Calculated properties

ordered CdSe₀.₅Te₀.₅ (No. 156), (112̄0) biaxial strain, ε_∥ = +3%, ε_⊥ = 0 by r²SCAN => total energy per atom referenced to zero strain 15.85 meV per atom, average in-plane normal stress (+ tensile, − compressive) 2.693 GPa
CO2 (Pa-3), at 1 GPa by GGA-PBEsol => directional harmonic mean hole mass ⟨1/m_h*⟩⁻¹ 4.537 m_e